DFT results

At the harmonic transition-state theory on r²SCAN+rVV10//rev-vdW-DF2 level, cyclo[C(C(C)(CH3))CCHC(CH3)(O)CHCH](ads) + O(ads) → cyclo[C(C(C)(CH2))CCHC(CH3)(O)CHCH](ads) + OH(ads) on Ru(10-11) (remark: the same calculation in rev-vdW-DF2 missed its lab check on barriers) shows a log10 of the forward reaction rate per site in s⁻¹ at unit coverages and 200 °C of -2.1, a log10 of the forward reaction rate per site in s⁻¹ at unit coverages and 300 °C of 0.5, a log10 of the forward reaction rate per site in s⁻¹ at unit coverages and 400 °C of 2.3 and a log10 of the backward rate constant in site⁻¹ s⁻¹ at 300 °C and unit coverages of 2.8.

According to harmonic transition-state theory on RPBE//rev-vdW-DF2, the elementary step MoO2F* + * → MoO2* + F* on Mo(321) has a log10 k_fwd (s⁻¹) at 200 °C of 9.0, a log10 k_fwd (s⁻¹) at 300 °C of 9.6, a log10 k_fwd (s⁻¹) at 400 °C of 10.0 and a log10 of the backward rate constant in site⁻¹ s⁻¹ at 300 °C and unit coverages of 1.4.